Computed values

* Y8HfN8F2 (space group R-3m, #166), face: (0 1 14): r2SCAN+rVV10 mean surface energy of the equilibrium shape 0.65 J/m², share of the equilibrium shape on its main form of face 69 %, flatness of the equilibrium shape 4.73, elongation of the equilibrium shape 1, sphericity of the equilibrium shape 0.60, formation energy of a 5 nm particle -2.232 eV per atom
* NbMo3Co4Si4 (space group Pm, #6): r2SCAN density 7.99 g/cm³, energy above competing phases 31 meV/atom, cohesive energy 5.56 eV/atom, states at Fermi level 0.46 per eV per atom
* Be7Al2C2N4 (space group R-3c, #167): r2SCAN volume 8 Å³ per atom
* BiAlO3 (space group Pmc21, #26): r2SCAN, without spin-orbit coupling, over all directions electron effective mass 0.35 electron masses
* MgZnBe2Te4 (space group C2221, #20): r2SCAN+rVV10 volume 27 Å³ per atom
* LaBe12Si (space group C2/m, #12): r2SCAN density 3.16 g/cm³, energy above competing phases 28 meV/atom, cohesive energy 4.00 eV/atom, states at Fermi level 0.14 per eV per atom
* fresnoite-type Tl2V3O8: r2SCAN+U volume 17 Å³ per atom
* GaAl3As4 (space group P-43m): r2SCAN+rVV10 density 4.12 g/cm³, energy above competing phases 3 meV/atom, cohesive energy 3.88 eV/atom
* Sr3NiCu2 (space group Cmcm, #63): r2SCAN bulk modulus 25 GPa
* Cd2GeI4Cl2 (space group P-3m1, #164): r2SCAN+rVV10 bulk modulus 20 GPa
* Al2GeS4 (space group P-3m1, #164): r2SCAN+D4 shear modulus 23 GPa, Young's modulus 57 GPa
* Na3SeF (space group Pm-3m, #221): HSE06 calculated band gap 3.2 eV